DFT results

Task: estimate the r2SCAN result for a (V_N + 2H) defect near the interface of Si3N4 on the polar surfaces of GaN (d = 6.0 Å into GaN, interface 2: N-polar GaN(000-1)/Si3N4) (remark: one site in one model; its depth differs with its charge; the same calculation in HSE06 missed its lab check).
Answer: thermodynamic charge-state transition energy (+3/+1) from the valence band top of GaN 1.19 eV

Task: estimate the HSE06 result for near-interfacial oxygen vacancy in the Al2SiO5/GaN(0001) system (depth 2.5 Å in a-Al2SiO5 from interface 2 (N-face GaN (000-1) against Al2SiO5), site coordinated by 1 Al and 1 Si) (remark: one site in one model; a metastable level; not converged with the cell's size; this method missed its lab check).
Answer: thermodynamic charge-state transition energy (+1/0) from the valence band top of GaN 2.05 eV, (+1/0) charge transition level below the CBM of GaN 1.16 eV, (+1/0) charge transition level above the VBM of amorphous Al2SiO5 2.96 eV and EC − Et (+1/0, a-Al2SiO5) 2.75 eV

Task: estimate the r2SCAN result for an Al-vacancy defect near the interface of pseudomorphically strained Al0.5Ga0.5N on GaN(0001) (1.0 Å into Al0.5Ga0.5N from interface 2, N-face GaN (000-1) / Al0.5Ga0.5N, 4-fold N coordination) (remark: one site in one model; the defect moves or rebonds away from this site; not converged with the cell's size; the same calculation in HSE06 missed its lab check).
Answer: thermodynamic charge-state transition energy (+3/0) from the valence band top of GaN 0.01 eV

Task: estimate the TASK result for the F-decorated V_O near the interface between Al2O3 and GaN(0001) (Ga-face (0001) GaN/a-Al2O3 interface 1, 1.1 Å into the Al2O3) (remark: one site in one model; a metastable level in HSE06; includes a wider rearrangement of the stack; the same calculation in HSE06 missed its lab check).
Answer: thermodynamic charge-state transition energy (+1/0) from the valence band top of GaN 3.08 eV

Task: estimate the r2SCAN result for a Ga vacancy near the HfO2/GaN(0001) interface (interface 2: N-polar GaN(000-1) against HfO2, site 1.6 Å into GaN with 4 N neighbours) (remark: one site in one model; a metastable level in HSE06; includes a wider rearrangement of the stack; not converged with the cell's size; the same calculation in HSE06 missed its lab check).
Answer: thermodynamic charge-state transition energy (+3/+2) from the valence band top of GaN 0.36 eV, thermodynamic charge-state transition energy (0/-3) from the valence band top of GaN 1.78 eV and thermodynamic charge-state transition energy (-2/-3) from the valence band top of GaN 1.09 eV

Task: estimate the HISS result for N on O's site near the interface of SiO2 on the polar faces of GaN (1.3 Å into the amorphous SiO2 from interface 1, the Ga face, (0001), of GaN against SiO2, at a site bonded to 1 Ga + 1 Si) (remark: one site in one model; includes a wider rearrangement of the stack; not converged with the cell's size; the same calculation in HSE06 missed its lab check).
Answer: thermodynamic charge-state transition energy (+3/0) from the valence band top of GaN 1.42 eV